{"formula": "amorphous InGaZnO4 of low density (4.75 g/cm³)", "case": "O atom (bonded to 2 In, 1 Ga and 1 Zn; 3.50 Å from the defect) at an O vacancy holding one H (charge +1; as H on metal; the missing O was bonded to 2 In and 1 Ga; nearest metals Ga at 1.8 Å, In at 2.3 Å, In at 2.4 Å, Ga at 3.3 Å and Zn at 3.4 Å)", "xc": "LAK on r2SCAN geometries", "remark": "such values missed their lab check; a learned potential made the glass; the sign means little, as η is near 1", "¹⁷O NMR quadrupolar coupling parameter C_Q [MHz]": 3.54}